Simulation summary

We ran DFT-PBEsol on the (100) surface of ε-dititanium nitride (slab thickness = 7.4 Å) and found that its E_vac − EF is 3.34 eV.
When Mg2AgZn (Fm-3m, cubic) is calculated with DFT-PBE, the D(E) averaged from about 0.4 eV below to about 0.4 eV above EF is 0.282 states/eV per atom.
We ran DFT-PBE on a neutral Li interstitial in rock-salt SnTe (Fm-3m) (32-atom cell, Sn-rich) (remark: doubtful) and found that its energy of formation is -0.51 eV.
We ran DFT (LDA) on SrSbSe2F (P4/nmm, tetragonal) (remark: doubtful: it includes the strain energy of another functional's geometry) and found that its heat of formation is -1.81 eV per atom.
We ran DFT (LDA) on ZrSnS4 (P2/m, monoclinic) (remark: doubtful: it includes the strain energy of another functional's geometry) and found that its heat of formation is -1.03 eV per atom.
We ran DFT-r2SCAN on a neutral native N interstitial (N_{i}) in ordered Hf0.25Ti0.75N (R-3m, rhombohedral) (simulation box of 32 atoms) and found that its largest displacement of a host atom is 0.662 Å.
We ran MACE-MPA-0 (machine-learned potential) on PtPd2 (I4/mmm, tetragonal) and found that its cell volume per atom is 15.5 Å3/atom.
When the (110) surface of BeZnO2 (I-42d, tetragonal) (slab thickness = 9.1 Å) is calculated with RPBE+D3, the ionization potential is 6.15 eV.
We ran DFT-r2SCAN on an ultrathin sheet of MoSeTe (P-3m1, trigonal) (3-layer slab) (remark: doubtful) and found that its electron affinity is 3.69 eV.
We ran DFT-PBEsol on the (010) surface of ordered Hf0.5Zr0.5O2 (P21/m, monoclinic) (slab thickness = 7.2 Å) and found that its ionization potential is 5.85 eV.
When Ag2Ga2SeS3 (C2, monoclinic) is calculated with DFT (LDA), the excess enthalpy over a mechanical mixture of I-42d AgGaS2 and I-42d AgGaSe2 is 3.105 meV atom⁻¹.
When Ge3SSeTe (Cm) is calculated with PET-OMAD-S (machine-learned potential), the cell volume per atom is 22.7 Å3/atom.